Calculated properties

When trigonal O8 Re2 Sr1 (No. 164) is calculated with r2SCAN+rVV10, the ab-plane hole mass is 26 m_0 and the hole effective mass along the c axis is 2.7 m_0.
When Rb3LaAc2Te6 (C2/m) is calculated with r2SCAN+rVV10, the hole mass along the a-axis is 0.65 m_0, the b-axis hole effective mass is 0.65 m_0 and the m_h* (⊥ ab plane) is 2.5 m_0.
As measured, CuBr (F-43m) has a hole mass of 1.4 m_e (from emission band temperature shift, exciton-electron collision emission) and a hole mass of 1.4 m_e (weighted average). We ran DFT (r2SCAN) on CuBr (P63/mmc) and found that its ab-plane hole mass is 0.82 m_0 and its hole effective mass along the c axis is 19 m_0.
We ran DFT (r2SCAN) on β-BaCu4S3 and found that its hole mass along the a-axis is 0.21 m_0, its hole effective mass along the c axis is 1.5 m_0 and its b-axis hole effective mass is 1.9 m_0.
When BaWTeO5F2 (P21/c) is calculated with DFT (r2SCAN), the hole effective mass m_h* at 12° from [001] is 1.4 m_0, the b-axis hole effective mass is 2.8 m_0 and the m_h at 12° to the (100) plane normal is 7.8 m_0.
When monoclinic Br8 Ce3 K1 (No. 12) is calculated with r2SCAN+U, the b-axis hole effective mass is 8.0 m_0.
We ran r2SCAN+rVV10 on KBa4Bi3O (I4/mcm) and found that its ab-plane hole mass is 2.3 m_0 and its hole effective mass along the c axis is 14 m_0.
When orthorhombic Li1 Ni1 O4 Pt1 (No. 74) is calculated with r2SCAN+U, the b-axis hole effective mass is 1.1 m_0, the hole effective mass along the c axis is 3.0 m_0 and the hole mass along the a-axis is 3.5 m_0.
When tetragonal Sn2 Sr3 (No. 96) is calculated with DFT (r2SCAN), the ab-plane hole mass is 1.1 m_0 and the hole effective mass along the c axis is 1.5 m_0.
When AgPbBiCl6 (P-31c) is calculated with r2SCAN+rVV10, the ab-plane hole mass is 2.1 m_0 and the hole effective mass along the c axis is 2.2 m_0.
We ran DFT (r2SCAN) on monoclinic Ba1 Pd2 S4 Sn1 (No. 5) and found that its hole mass along the a-axis is 0.85 m_0, its b-axis hole effective mass is 0.95 m_0 and its m_h* (⊥ ab plane) is 7.9 m_0.
We ran r2SCAN+rVV10 on orthorhombic Au1 Fr1 Mg1 S2 (No. 67) and found that its hole mass along the a-axis is 0.23 m_0, its hole effective mass along the c axis is 1.5 m_0 and its b-axis hole effective mass is 21 m_0.
We ran r2SCAN+rVV10 on Pr2OCl3 (C2/m) and found that its hole effective mass along the c axis is 16 m_0 and its b-axis hole effective mass is 40 m_0.
We ran r2SCAN+U+rVV10 on orthorhombic Br4 K2 V1 (No. 65) and found that its hole effective mass along the c axis is 3.8 m_0, its b-axis hole effective mass is 7.3 m_0 and its hole mass along the a-axis is 12 m_0.
When orthorhombic Cl2 Cs1 La1 Te1 (No. 63) is calculated with r2SCAN+rVV10, the hole mass along the a-axis is 7.2 m_0, the hole effective mass along the c axis is 8.2 m_0 and the b-axis hole effective mass is 47 m_0.
We ran r2SCAN+rVV10 on Cs2SnICl3 (I4mm) and found that its ab-plane hole mass is 0.16 m_0.